Compound; Symmetry; Theory; Result
Ba2Pt2In3; C2/m; r2SCAN; "barium 5d density of states at the Fermi energy per eV per barium atom 0.53; platinum 5d density of states at the Fermi energy per eV per platinum atom 0.26; indium 5s density of states at the Fermi energy per eV per indium atom 0.051; indium 5p density of states at the Fermi energy per eV per indium atom 0.56"
La2Co4GeSi3; P4mm; r2SCAN; "lanthanum 5d density of states at the Fermi energy per eV per lanthanum atom 0.73; lanthanum 4f density of states at the Fermi energy per eV per lanthanum atom 0.076; cobalt 3d density of states at the Fermi energy per eV per cobalt atom 0.66; germanium 4s density of states at the Fermi energy per eV per germanium atom 0.027; germanium 4p density of states at the Fermi energy per eV per germanium atom 0.29; silicon 3p density of states at the Fermi energy per eV per silicon atom 0.28"
Y2CSb; P63/mmc; r2SCAN; "yttrium 4d density of states at the Fermi energy per eV per yttrium atom 0.30; carbon 2p density of states at the Fermi energy per eV per carbon atom 0.023; antimony 5s density of states at the Fermi energy per eV per antimony atom 0.009; antimony 5p density of states at the Fermi energy per eV per antimony atom 0.44"
Ni5Rh2Cu2; C2/m; r2SCAN; "nickel 3d density of states at the Fermi energy per eV per nickel atom 0.90; rhodium 4d density of states at the Fermi energy per eV per rhodium atom 0.88; copper 3d density of states at the Fermi energy per eV per copper atom 0.22"
YFe2SiP; I4mm; r2SCAN; "yttrium 4d density of states at the Fermi energy per eV per yttrium atom 0.39; iron 3d density of states at the Fermi energy per eV per iron atom 0.85; silicon 3p density of states at the Fermi energy per eV per silicon atom 0.10; phosphorus 3p density of states at the Fermi energy per eV per phosphorus atom 0.092"
Ti4Cr2Ga3C3; C2/c; r2SCAN; "titanium 3d density of states at the Fermi energy per eV per titanium atom 0.59; chromium 3d density of states at the Fermi energy per eV per chromium atom 0.64; gallium 4s density of states at the Fermi energy per eV per gallium atom 0.013; gallium 4p density of states at the Fermi energy per eV per gallium atom 0.12; carbon 2p density of states at the Fermi energy per eV per carbon atom 0.040"
ScZrMnNi3; R3m; r2SCAN; "scandium 3d density of states at the Fermi energy per eV per scandium atom 0.73; zirconium 4d density of states at the Fermi energy per eV per zirconium atom 0.99; manganese 3d density of states at the Fermi energy per eV per manganese atom 0.52; nickel 3d density of states at the Fermi energy per eV per nickel atom 0.41"
La6Sb3As2P; C2/m; r2SCAN+rVV10; phosphorus 3p density of states at the Fermi energy per eV per phosphorus atom 0.031
Ni8SiP2; Immm; r2SCAN; "nickel 3d density of states at the Fermi energy per eV per nickel atom 0.55; silicon 3p density of states at the Fermi energy per eV per silicon atom 0.31; phosphorus 3p density of states at the Fermi energy per eV per phosphorus atom 0.33"
Mg2Co3Ni; R-3m; r2SCAN; "cobalt 3d density of states at the Fermi energy per eV per cobalt atom 0.87; nickel 3d density of states at the Fermi energy per eV per nickel atom 0.66"
TiVCr; I4mm; r2SCAN; "titanium 3d density of states at the Fermi energy per eV per titanium atom 0.83; vanadium 3d density of states at the Fermi energy per eV per vanadium atom 0.91; chromium 3d density of states at the Fermi energy per eV per chromium atom 0.54"
MgWIr2; P4/mmm; r2SCAN; "tungsten 5d density of states at the Fermi energy per eV per tungsten atom 0.68; iridium 5d density of states at the Fermi energy per eV per iridium atom 0.42"
Mn2Fe5Al; I4/mmm; r2SCAN; "manganese 3d density of states at the Fermi energy per eV per manganese atom 0.34; iron 3d density of states at the Fermi energy per eV per iron atom 0.38; aluminum 3p density of states at the Fermi energy per eV per aluminum atom 0.17"
Ba8AlSn2; C2/m; r2SCAN; "barium 5d density of states at the Fermi energy per eV per barium atom 0.30; aluminum 3p density of states at the Fermi energy per eV per aluminum atom 0.19; tin 5s density of states at the Fermi energy per eV per tin atom 0.014; tin 5p density of states at the Fermi energy per eV per tin atom 0.057"
Ni3Cu3In2; Pmmm; r2SCAN; "nickel 3d density of states at the Fermi energy per eV per nickel atom 0.42; copper 3d density of states at the Fermi energy per eV per copper atom 0.11; indium 5s density of states at the Fermi energy per eV per indium atom 0.045; indium 5p density of states at the Fermi energy per eV per indium atom 0.31"
Y2RhAgC; P4/mmm; r2SCAN; "yttrium 4d density of states at the Fermi energy per eV per yttrium atom 0.36; rhodium 4d density of states at the Fermi energy per eV per rhodium atom 0.23; silver 4d density of states at the Fermi energy per eV per silver atom 0.025; carbon 2p density of states at the Fermi energy per eV per carbon atom 0.088"
Hf3Co8Pd; R3m; r2SCAN; "hafnium 5d density of states at the Fermi energy per eV per hafnium atom 0.55; cobalt 3d density of states at the Fermi energy per eV per cobalt atom 0.88; palladium 4d density of states at the Fermi energy per eV per palladium atom 0.30"
Ba2MgPd4Ga3; P-4m2; r2SCAN; "barium 5d density of states at the Fermi energy per eV per barium atom 0.54; palladium 4d density of states at the Fermi energy per eV per palladium atom 0.22; gallium 4s density of states at the Fermi energy per eV per gallium atom 0.081; gallium 4p density of states at the Fermi energy per eV per gallium atom 0.68"
YPdAg2; I4/mmm; r2SCAN; "yttrium 4d density of states at the Fermi energy per eV per yttrium atom 0.45; palladium 4d density of states at the Fermi energy per eV per palladium atom 0.089; silver 4d density of states at the Fermi energy per eV per silver atom 0.046"
TlMnSeF2; P4/mmm; r2SCAN; "thallium 6s density of states at the Fermi energy per eV per thallium atom 0.20; thallium 6p density of states at the Fermi energy per eV per thallium atom 0.062; manganese 3d density of states at the Fermi energy per eV per manganese atom 0.28; selenium 4p density of states at the Fermi energy per eV per selenium atom 0.37; fluorine 2p density of states at the Fermi energy per eV per fluorine atom 0.060"
Zr2Ni9Ga; P4/mmm; r2SCAN; "zirconium 4d density of states at the Fermi energy per eV per zirconium atom 0.12; nickel 3d density of states at the Fermi energy per eV per nickel atom 0.45; gallium 4s density of states at the Fermi energy per eV per gallium atom 0.017; gallium 4p density of states at the Fermi energy per eV per gallium atom 0.070"
MgRhSn2; Cmcm; r2SCAN; "rhodium 4d density of states at the Fermi energy per eV per rhodium atom 0.36; tin 5s density of states at the Fermi energy per eV per tin atom 0.052; tin 5p density of states at the Fermi energy per eV per tin atom 0.29"
Cr(SO4)2Cl; C2/m; r2SCAN+U+rVV10; "chromium 3d density of states at the Fermi energy per eV per chromium atom 0.80; sulfur 3p density of states at the Fermi energy per eV per sulfur atom 0.008; chlorine 3p density of states at the Fermi energy per eV per chlorine atom 1.67; oxygen 2p density of states at the Fermi energy per eV per oxygen atom 0.22"
Mg2PdAu5; Pbam; r2SCAN; "palladium 4d density of states at the Fermi energy per eV per palladium atom 0.28; gold 5d density of states at the Fermi energy per eV per gold atom 0.11"
TaW2Mo; Imm2; r2SCAN; "tantalum 5d density of states at the Fermi energy per eV per tantalum atom 0.28; tungsten 5d density of states at the Fermi energy per eV per tungsten atom 0.27; molybdenum 4d density of states at the Fermi energy per eV per molybdenum atom 0.31"
LiYbSb; Pnma; r2SCAN; "ytterbium 5d density of states at the Fermi energy per eV per ytterbium atom 0.083; ytterbium 4f density of states at the Fermi energy per eV per ytterbium atom 0.66; antimony 5s density of states at the Fermi energy per eV per antimony atom 0.001; antimony 5p density of states at the Fermi energy per eV per antimony atom 0.028"
Zr6RuRh5; Cmmm; r2SCAN; "zirconium 4d density of states at the Fermi energy per eV per zirconium atom 0.79; ruthenium 4d density of states at the Fermi energy per eV per ruthenium atom 0.52; rhodium 4d density of states at the Fermi energy per eV per rhodium atom 0.68"
Mg14CrCu; P-6m2; r2SCAN; "chromium 3d density of states at the Fermi energy per eV per chromium atom 0.32; copper 3d density of states at the Fermi energy per eV per copper atom 0.051"
SrAg2Zn4; I4/mmm; r2SCAN; "strontium 4d density of states at the Fermi energy per eV per strontium atom 0.55; silver 4d density of states at the Fermi energy per eV per silver atom 0.043; zinc 3d density of states at the Fermi energy per eV per zinc atom 0.005"
LaCo5P3; Cmcm; r2SCAN; "lanthanum 5d density of states at the Fermi energy per eV per lanthanum atom 0.29; lanthanum 4f density of states at the Fermi energy per eV per lanthanum atom 0.060; cobalt 3d density of states at the Fermi energy per eV per cobalt atom 0.56; phosphorus 3p density of states at the Fermi energy per eV per phosphorus atom 0.17"
Yb2InGe2; P4/mbm; r2SCAN; "ytterbium 5d density of states at the Fermi energy per eV per ytterbium atom 0.37; ytterbium 4f density of states at the Fermi energy per eV per ytterbium atom 1.37; indium 5s density of states at the Fermi energy per eV per indium atom 0.041; indium 5p density of states at the Fermi energy per eV per indium atom 0.21; germanium 4s density of states at the Fermi energy per eV per germanium atom 0.021; germanium 4p density of states at the Fermi energy per eV per germanium atom 0.29"
ZnHf4N3; P6_3/mmc; r2SCAN; "zinc 3d density of states at the Fermi energy per eV per zinc atom 0.027; hafnium 5d density of states at the Fermi energy per eV per hafnium atom 0.52; nitrogen 2p density of states at the Fermi energy per eV per nitrogen atom 0.069"